Simulation summary

La₃AsSe₃(112̄0) surface [R3c]; r2SCAN+rVV10; specific surface energy: 0.96 J m-2
VK₂RbO₄(001) surface [Pnma]; DFT (r2SCAN); specific surface energy: 0.42 J m-2
Sc₂KAsS₂(011̄3) surface [P3̄m1]; r2SCAN+rVV10; specific surface energy: 0.67 J m-2
DyRh2B2 [I4/mmm], (105) surface; DFT (r2SCAN); specific surface energy: 1.91 J m-2
NiCa₂Si₃(111) surface [Fmmm], spin-restricted; DFT (r2SCAN); specific surface energy: 1.05 J m-2
SnHg₂GeAs₄(213) surface [I4̄]; r2SCAN+rVV10; specific surface energy: 0.65 J m-2
Li4Ta3W4Re3N16 [Amm2], (211) surface; DFT (PBEsol) (remark: may be polar); specific surface energy: 2.25 J m-2
Nb₃LaO₉(100) surface [Pna2₁]; DFT (r2SCAN); specific surface energy: 1.16 J m-2
Al₆Ga₈Sr₁₂O₃₂Te(100) surface [I4̄]; DFT (r2SCAN) (remark: perhaps lowered by a distortion); specific surface energy: 1.51 J m-2
CuScSb(112̄2) surface [P6₃mc]; DFT (PBEsol); specific surface energy: 1.27 J m-2
Hf2IrHg [P4/nmm], (001) surface; DFT (r2SCAN); specific surface energy: 0.78 J m-2
Sn₂InCuCo₂Ta₂Ti(101) surface [Imm2], spin-restricted; DFT (r2SCAN) (remark: may be polar); specific surface energy: 2.01 J m-2
VN(101̄0) surface [P6₃/mmc]; DFT (r2SCAN); specific surface energy: 2.47 J m-2
Zr₂N(111) surface [P4₂/mnm]; DFT (r2SCAN); specific surface energy: 2.04 J m-2
BiAg₄₇S₂₄(100) surface [Amm2]; DFT (r2SCAN); specific surface energy: 0.40 J m-2
VBaO₃Br(011) surface [Pnma]; DFT (r2SCAN); specific surface energy: 0.37 J m-2